First-principles data

Compound; Symmetry; Case; Functional; Remark; Result; observed
Nb3MoRu2; -; (010) film, about 13 Å thick ({110} on the underlying cubic axes), with Ni for the outermost Ru; HSE; -; theoretical band gap 0.00 eV; -
W₂GeSi₃; #11; neutral V_Ge, 24-atom simulation cell; r2SCAN+SOC; -; density of states within about 0.4 eV of the Fermi level 0.330 states/eV per atom; -
CuCeOTe(100) slab; #129; slab thickness = 8.1 Å; GGA-PBEsol; -; surface energy 0.71 J/m²; -
MnZr₄(110) slab; #87; slab thickness = 11.0 Å; vdW-DF-C09; doubtful: it includes the strain energy of another functional's geometry; surface energy 1.82 J/m²; -
CrW₅N₆; #156; neutral V_W (site 5 of 5), 48-atom simulation cell; r²SCAN; -; "density of states within about 0.4 eV of the Fermi level 0.508 states/eV per atom; spin polarisation near the Fermi level 5.05 %; largest spin moment on one atom 1.802 μB"; -
Al₂In₂AsSb₃; #1; neutral As_Sb (next to 3 Al and 1 In), 32 atoms per supercell, pure elements as reference; r²SCAN; -; defect formation energy -0.46 eV; -
BiSb₅SeTe₈; #8; isolated sheet, 1L; r2SCAN+rVV10; -; theoretical band gap 0.87 eV; -
Co₄Sb₄TeS₃; #1; -; HSE; doubtful: it includes the strain energy of another functional's geometry; energy of mixing from CoSbS and CoSbTe in the P21/c structure 49.93 meV/atom; -
Mo₃TiSe₈; #187; -; HSE06+D3(BJ); -; density of states within about 0.4 eV of the Fermi level 0.086 states/eV per atom; -
NiPt₃; -; (100)-oriented film, roughly 8 Å in thickness, outermost Ni sites occupied by W; WC; -; work function 5.47 eV; -
CrLiRb₂I₆; -; (10-10)-oriented film, thickness: approx. 14 Å, indexing: ordered cell, substitution: Cl for outermost I; HSE; -; theoretical band gap 2.09 eV; -
Zr₃HfS₈; #10; isolated sheet, 2-layer stack; rev-vdW-DF2; -; electron affinity 5.47 eV; -
InAgNi₄; #216; -; HISS; "not the ground state; doubtful"; density of states within about 0.4 eV of the Fermi level 0.558 states/eV per atom; -
Al₂Fe₃(010) slab; #43; slab thickness = 9.2 Å; GGA-PBEsol; -; surface energy 2.28 J/m²; -
AgPdZr₄; #123; neutral V_Zr (12-fold site), 24 atoms per supercell, pure elements as reference; GGA-PBEsol; -; defect formation energy 2.91 eV; -
CoSrO₂Br; #63; Te_Br, 1 out of 6; GGA-PBEsol; -; "density of states within about 0.4 eV of the Fermi level 0.546 states/eV per atom; spin polarisation near the Fermi level -78.43 %; net spin moment of the cell 10.93 μB; largest spin moment on one atom 1.537 μB"; -
YInIr2O7; Imma; -; r²SCAN; -; volume 11.6 Å³ per atom; -
BiIn2SbTe6; Cm; neutral Te-on-In antisite (site 2 of 2), 30-atom cell; HSE06+D3(BJ); -; "theoretical widest gap near the Fermi level 0.327 eV; theoretical gap between filled and empty levels 0.000 eV"; -
TiMoSeTe3; P3m1; neutral Ti vacancy (site 2 of 2), 36-atom cell; optB88-vdW; -; density of states within about 0.4 eV of the Fermi level 0.478 states/eV per atom; -
Cu₃PdPt₂(110) slab; #123; slab thickness = 7.7 Å; HSE; -; theoretical band gap 0.00 eV; -
WTa₂(10-11) slab; #164; slab thickness = 9.2 Å; GGA-PBEsol; -; density of states within about 0.2 eV of the Fermi level 1.028 states/eV per atom; -
ScYCS(11-20) slab; #186; slab thickness = 8.9 Å; r2SCAN+SOC; doubtful: it includes the strain energy of another functional's geometry; surface energy 1.63 J/m²; -
GaTiMg₂; #123; neutral Xeᵢ, 32 atoms per supercell, pure elements as reference; GGA-PBEsol; -; defect formation energy 8.07 eV; -
C54 TiSi₂(110) slab; #70; slab thickness = 4.1 Å; r²SCAN; -; work function 3.82 eV; TiSi2 (Fddd): work function = 3.95 eV